Calculated properties

crystal; space group; method; average of the 6 shortest interatomic distances from the Cd site [Å]
Cd2Sn3O8; C2/m; DFT-r2SCAN; 2.381